First-principles data

r2SCAN predicts that an N vacancy in a stack of amorphous Al2O3 between TaN(001) electrodes with 4.8 more O per nm² (4.4 Å inside the electrode from interface 1, at a site bonded to 6 Ta, 8.0×10¹³ per cm²) (remark: one site in one model) has a shortest Ta···Ta distance across the vacancy site of 2.84 Å.
r2SCAN gives an N vacancy in a TaN(001)–a-SiO2–TaN(001) sandwich containing 4.0 surplus O atoms per nm² (4.4 Å into the electrode, measured from interface 1, bonded to 6×Ta, 8.0×10¹³/cm²) (remark: one site in one model) a shortest Ta···Ta distance across the vacancy site of 2.84 Å.